According to HSE, CuBaKTeO6 (Imm2, #44) has a calculated energy gap of 1.7 eV.